{"compound": "am-HfO2 with a surface OH concentration of 6.7 per nm²", "system": "surface Hf atom (bonded to 6 O, and to S of the adsorbate; 3.3 Å below the adsorbate-free surface's top heavy atom) beside intact adsorbed MeSH, adsorbate coverage of 0.84 per nm²", "method": "HSE06 ΔSCF on r2SCAN+rVV10 geometries", "remark": "its lab check passed, but had no case like this; one small patch, and a learned potential made the glass; its calibration, in a metal, may not carry over; less sure for a transition metal in a compound", "binding energy Eb of the hafnium 4f7/2 level with respect to the vacuum level of the surface without adsorbates (calibrated to one measured line) [eV]": 20.72}